Calculations on atomic I adsorbed on Al/Cu-terminated θ-CuAl2(101) with RPBE//rev-vdW-DF2 (remark: the same calculation in rev-vdW-DF2 missed its lab check on binding energies) yield an adsorption free energy in the harmonic approximation at 200 °C and 10 Pa of -1.41 eV, an adsorption free energy in the harmonic approximation at 300 °C and 10 Pa of -1.21 eV and an adsorption free energy in the harmonic approximation at 400 °C and 10 Pa of -1.01 eV.

With r²SCAN+rVV10//rev-vdW-DF2, we obtain for CH3C(CH2)CH3/Ni2Al3(10-11) (Al-terminated) (remark: the same calculation in rev-vdW-DF2 missed its lab check on binding energies) an adsorption free energy in the harmonic approximation at 200 °C and 10 Pa of -0.25 eV, an adsorption free energy in the harmonic approximation at 300 °C and 10 Pa of 0.02 eV and an adsorption free energy in the harmonic approximation at 400 °C and 10 Pa of 0.29 eV.